Crystal	System	Functional	Remark	BE(Al 2p3/2) relative to E_vac of the surface prior to adsorption (single-line experimental calibration) [eV]
AlN(0001) surface with three F atoms per four surface Al atoms	surface Al atom (bonded to 3 N and F; 1.8 Å below the adsorbate-free surface's top heavy atom) beside intact adsorbed CO, coverage 1.00 × 10¹⁴ cm⁻²	PBEsol ΔSCF on r2SCAN+rVV10 geometries	its lab check passed, but had no case like this; the slab has an unscreened polarization field; the slab's own field lowers the top's lines by roughly 0.55 eV against the substrate's; its calibration, in a metal, may not carry over; a bond of the surface opens	80.87